Simulation summary

Task: estimate the transition-state theory on r²SCAN+rVV10 result for the reaction InCp → C5H4In* + H* (by C-H scission; InCp = (cyclopentadienyl)indium) at a full inhibitor layer of butanethiol (bound by BuSH → C4H9S* + ½ H2; 5.9 per nm²), less one molecule per cell, on pristine Mo(110) (1.54 nm² cell, gas at 10 Pa) (remark: not checked against measurements; assumes that the H is carried off; from a constrained structure, not a true saddle; the top may be a constrained point on the way into the layer; with estimated vibrations).
Answer: log10 of the net rate per site in s⁻¹, ignoring competing reactions (150 °C) -4.2, log10 of the net rate per site in s⁻¹, ignoring competing reactions (250 °C) -3.4 and log10 of the net rate per site in s⁻¹, ignoring competing reactions (350 °C) -2.8

Q: What does transition-state theory on r²SCAN+rVV10 give for the reaction [C6H5N]H* + Ru(EtCp)2 → [C6H5N]Ru(EtCp)* + EtCpH (Ru(EtCp)2 = bis(ethylcyclopentadienyl)ruthenium) at a full inhibitor layer of aniline (bound by aniline + OH* → C6H6N* + H2O; 4.3 per nm²) on amorphous InGaZnO4 with 6.9 OH per nm² (1.16 nm² cell, gas at 10 Pa) (remark: not checked against measurements; from a constrained structure, not a true saddle; its electronic state is in doubt; one patch of a glass that a learned potential made; the final products' energy is unknown; the slab has a lower form; with estimated vibrations)?
A: The log10 of the net rate per site in s⁻¹, ignoring competing reactions (150 °C) is -68.9, the log10 of the net rate per site in s⁻¹, ignoring competing reactions (250 °C) is -56.0 and the log10 of the net rate per site in s⁻¹, ignoring competing reactions (350 °C) is -47.2.

Task: estimate the transition-state theory on r²SCAN+rVV10 result for the reaction [C4H9S]* + Ru(EtCp)2 → EtCp* + [C4H9S]Ru(EtCp) (Ru(EtCp)2 = bis(ethylcyclopentadienyl)ruthenium) at a full inhibitor layer of butanethiol (bound by BuSH + OH* → C4H9S* + H2O; 3.8 per nm²), less one molecule per cell, on Ru(0001) surface covered by disordered RuO2 with 3.8 OH/nm² (Ru native-oxide model) (1.57 nm² cell, gas at 10 Pa) (remark: not checked against measurements; from a constrained structure, not a true saddle; its electronic state is in doubt; one patch of a glass that a learned potential made; the reference layer relaxed to a lower form; with estimated vibrations).
Answer: log10 of the net rate per site in s⁻¹, ignoring competing reactions (150 °C) -33.6, log10 of the net rate per site in s⁻¹, ignoring competing reactions (250 °C) -26.3 and log10 of the net rate per site in s⁻¹, ignoring competing reactions (350 °C) -21.4

Task: estimate the transition-state theory on ωB97M-V//r²SCAN+rVV10 result for the reaction O-H* + HfCpCl3 → O-Hf(C5H5)Cl2* + HCl (HfCpCl3 = trichloro(cyclopentadienyl)hafnium) at a full inhibitor layer of acetylacetone (enol) (bound by Hacac + OH* → C5H7O2* + H2O; 3.3 per nm²) on a-HfO2 with a surface OH coverage of 6.7 per nm² (1.19 nm² cell, gas at 10 Pa) (remark: not checked against measurements; a surface atom is drawn up, over an unknown barrier; an unconfirmed saddle; one patch of a glass that a learned potential made; with estimated vibrations).
Answer: log10 of the net rate per site in s⁻¹, ignoring competing reactions (150 °C) -23.3, log10 of the net rate per site in s⁻¹, ignoring competing reactions (250 °C) -19.4 and log10 of the net rate per site in s⁻¹, ignoring competing reactions (350 °C) -16.7

Task: estimate the transition-state theory on optB88-vdW//r²SCAN+rVV10 result for the reaction Ta(NtBu)(NMe2)3 → Ta(NtBu)(NMe2)2* + NMe2* (Ta(NtBu)(NMe2)3 = (tert-butylimido)tris(dimethylamido)tantalum) at a full inhibitor layer of butanethiol (bound by BuSH → C4H9S* + ½ H2; 6.1 per nm²), less one molecule per cell, on pristine W(110) (1.48 nm² cell, gas at 10 Pa) (remark: not checked against measurements; from a constrained structure, not a true saddle; the final products' energy is unknown; the reference layer relaxed to a lower form; with estimated vibrations).
Answer: log10 of the net rate per site in s⁻¹, ignoring competing reactions (150 °C) -67.6, log10 of the net rate per site in s⁻¹, ignoring competing reactions (250 °C) -56.0 and log10 of the net rate per site in s⁻¹, ignoring competing reactions (350 °C) -48.1

Q: What does transition-state theory on r²SCAN+rVV10 give for the reaction Ru(tmm)(CO)3 → Ru(CO)3* + tmm* (Ru(tmm)(CO)3 = tricarbonyl(trimethylenemethane)ruthenium) at a full inhibitor layer of (dimethylamino)trimethylsilane (bound by SiMe3(NMe2) → SiC5H14N* + ½ H2; 1.9 per nm²), less one molecule per cell, on pristine Cu(110) (1.08 nm² cell, gas at 10 Pa) (remark: not checked against measurements; from a constrained structure, not a true saddle; the product can fall back, so it assumes a further step that takes 1 s; with estimated vibrations)?
A: The log10 of the net rate per site in s⁻¹, ignoring competing reactions (150 °C) is 2.6, the log10 of the net rate per site in s⁻¹, ignoring competing reactions (250 °C) is 3.2 and the log10 of the net rate per site in s⁻¹, ignoring competing reactions (350 °C) is 2.8.

Q: What does transition-state theory on rev-vdW-DF2//r²SCAN+rVV10 give for the reaction [C6H5O]* + HfCl4 → Cl* + [C6H5O]HfCl3 at a full inhibitor layer of phenol (bound by phenol + OH* → C6H5O* + H2O; 4.1 per nm²) on a-SiO2 with a surface OH coverage of 4.1 per nm² (1.45 nm² cell, gas at 10 Pa) (remark: not checked against measurements; one patch of a glass that a learned potential made; the slab has a lower form; with estimated vibrations)?
A: The log10 of the net rate per site in s⁻¹, ignoring competing reactions (150 °C) is -25.2, the log10 of the net rate per site in s⁻¹, ignoring competing reactions (250 °C) is -20.6 and the log10 of the net rate per site in s⁻¹, ignoring competing reactions (350 °C) is -17.4.

Task: estimate the transition-state theory on HSE06-D3(BJ)//r²SCAN+rVV10 result for the reaction Si-H* + MoCl5 → Si-MoCl4* + HCl on Si(100)(2×1) saturated with one OH/H pair per dimer (all OH on one side of the row) (1.18 nm² cell, gas at 10 Pa) (remark: r2SCAN+rVV10 missed its lab check on sticking probabilities; a lower path may exist; a lower, reacted state exists; includes a surface proton's move; its electronic state is in doubt; with estimated vibrations).
Answer: log10 of the net rate per site in s⁻¹, ignoring competing reactions (150 °C) -1.9, log10 of the net rate per site in s⁻¹, ignoring competing reactions (250 °C) 1.3, log10 of the net rate per site in s⁻¹, ignoring competing reactions (350 °C) 2.6 and log10 of the net rate per site in s⁻¹, ignoring competing reactions (450 °C) 2.3

Task: estimate the transition-state theory on rev-vdW-DF2//r²SCAN+rVV10 result for the reaction C2H5S* → C2H4 + SH* at a full inhibitor layer of diethyl sulfide (bound by Et2S → C2H5S* + C2H5*; 2.5 per nm²) on pristine Ru(0001) (1.57 nm² cell) (remark: r2SCAN+rVV10 missed its lab check on layers' densities and losses; the loss may only thin the layer; the reference surface relaxed to a lower form; with estimated vibrations).
Answer: log10 of the net rate per site in s⁻¹, ignoring competing reactions (150 °C) -2.5, log10 of the net rate per site in s⁻¹, ignoring competing reactions (250 °C) 0.5, log10 of the net rate per site in s⁻¹, ignoring competing reactions (350 °C) 2.6 and log10 of the net rate per site in s⁻¹, ignoring competing reactions (450 °C) 4.1

Task: estimate the transition-state theory on r²SCAN+rVV10 result for the reaction Mo(NMe2)2(NMe2·H)* + H2 → MoH(NMe2)(NMe2·H)* + HNMe2 on amorphous Ta2O5 with 4.7 OH per nm², carrying the product of O-H* + Mo(NMe2)4 → O-Mo(NMe2)3* + HNMe2 (with further changes of bonds) (1.27 nm² cell, gas at 10 Pa) (remark: not checked against measurements; one patch of a glass that a learned potential made; the precursor's own reaction is doubtful; the slab has a lower form).
Answer: log10 of the net rate per site in s⁻¹, ignoring competing reactions (150 °C) -8.1, log10 of the net rate per site in s⁻¹, ignoring competing reactions (250 °C) -6.0, log10 of the net rate per site in s⁻¹, ignoring competing reactions (350 °C) -4.6 and log10 of the net rate per site in s⁻¹, ignoring competing reactions (450 °C) -3.6

Task: estimate the transition-state theory on optB88-vdW//r²SCAN+rVV10 result for the reaction Ru(EtCp)* + H2 → RuH* + EtCpH on amorphous WO3 with 4.1 OH per nm² (a model of tungsten's native oxide), carrying the product of O-H* + Ru(EtCp)(dmpd) → O-Ru(EtCp)* + Hdmpd (1.46 nm² cell, gas at 10 Pa) (remark: not checked against measurements; a lower path may exist; a structure isn't fully relaxed; one patch of a glass that a learned potential made; the precursor's own reaction is doubtful; the product can fall back, so it assumes a further step that takes 1 s; with estimated vibrations).
Answer: log10 of the net rate per site in s⁻¹, ignoring competing reactions (150 °C) -13.0, log10 of the net rate per site in s⁻¹, ignoring competing reactions (250 °C) -12.7, log10 of the net rate per site in s⁻¹, ignoring competing reactions (350 °C) -12.5 and log10 of the net rate per site in s⁻¹, ignoring competing reactions (450 °C) -12.4

Q: What does transition-state theory on optB88-vdW//r²SCAN+rVV10 give for the reaction C4H7O* + H2O → butanal + OH* at a full inhibitor layer of butanal (bound by butanal → C4H7O* + ½ H2; 5.4 per nm²) on pristine Pt(111) (1.67 nm² cell, gas at 10 Pa) (remark: r2SCAN+rVV10 missed its lab check on layers' densities and losses; other bonds change too; the loss may only thin the layer)?
A: The log10 of the net rate per site in s⁻¹, ignoring competing reactions (150 °C) is -17.2, the log10 of the net rate per site in s⁻¹, ignoring competing reactions (250 °C) is -13.8, the log10 of the net rate per site in s⁻¹, ignoring competing reactions (350 °C) is -11.5 and the log10 of the net rate per site in s⁻¹, ignoring competing reactions (450 °C) is -9.8.

Q: What does transition-state theory on rev-vdW-DF2//r²SCAN+rVV10 give for the reaction N-H* + Hf(NMe2)4 → N-Hf(NMe2)3* + HNMe2 (Hf(NMe2)4 = tetrakis(dimethylamido)hafnium) at a full inhibitor layer of pinacolborane (bound by HBpin + H* → BC6H12O2* + H2; 1.7 per nm²) on a-Si3N4 with 4.3 NH2/nm² and 4.3 NH/nm² (1.16 nm² cell, gas at 10 Pa) (remark: not checked against measurements; its edge-sharing tetrahedra may be unusually reactive; one patch of a glass that a learned potential made; the slab has a lower form; with estimated vibrations)?
A: The log10 of the net rate per site in s⁻¹, ignoring competing reactions (150 °C) is -19.5, the log10 of the net rate per site in s⁻¹, ignoring competing reactions (250 °C) is -17.4 and the log10 of the net rate per site in s⁻¹, ignoring competing reactions (350 °C) is -15.9.

Task: estimate the transition-state theory on optB88-vdW//r²SCAN+rVV10 result for the reaction Mo(CO)6 → Mo(CO)5* + CO* at a full inhibitor layer of 1,3-dimethylimidazol-2-ylidene (bound by IMe → C5H7N2* + ½ H2; 3.4 per nm²), less one molecule per cell, on TiN(100) (clean surface) (1.78 nm² cell, gas at 10 Pa) (remark: not checked against measurements; from a constrained structure, not a true saddle; the product can fall back, so it assumes a further step that takes 1 s; with estimated vibrations).
Answer: log10 of the net rate per site in s⁻¹, ignoring competing reactions (150 °C) -4.3, log10 of the net rate per site in s⁻¹, ignoring competing reactions (250 °C) -6.5 and log10 of the net rate per site in s⁻¹, ignoring competing reactions (350 °C) -8.0

Q: What does transition-state theory on optB88-vdW//r²SCAN+rVV10 give for the reaction [C8H11O2Si]* + Mo(CO)6 → [C8H11O2Si]Mo(CO)5* + CO at a full inhibitor layer of trimethoxy(phenyl)silane (bound by SiPh(OMe)3 + H* → SiC8H11O2* + CH4O; 1.8 per nm²) on amorphous Al2O3 with 7.2 OH per nm² (1.11 nm² cell, gas at 10 Pa) (remark: not checked against measurements; one patch of a glass that a learned potential made; the slab has a lower form; with estimated vibrations)?
A: The log10 of the net rate per site in s⁻¹, ignoring competing reactions (150 °C) is -6.9, the log10 of the net rate per site in s⁻¹, ignoring competing reactions (250 °C) is -5.6 and the log10 of the net rate per site in s⁻¹, ignoring competing reactions (350 °C) is -4.6.

Q: What does transition-state theory on optB88-vdW//r²SCAN+rVV10 give for the reaction AsH3 → AsH2* + H* on H-terminated Ge(100)-(2×1), one H per surface dimer atom (1.28 nm² cell, gas at 10 Pa) (remark: r2SCAN+rVV10 missed its lab check on sticking probabilities; the product can fall back, so it assumes a further step that takes 1 s; with estimated vibrations)?
A: The log10 of the net rate per site in s⁻¹, ignoring competing reactions (150 °C) is -17.8, the log10 of the net rate per site in s⁻¹, ignoring competing reactions (250 °C) is -15.4, the log10 of the net rate per site in s⁻¹, ignoring competing reactions (350 °C) is -14.9 and the log10 of the net rate per site in s⁻¹, ignoring competing reactions (450 °C) is -14.6.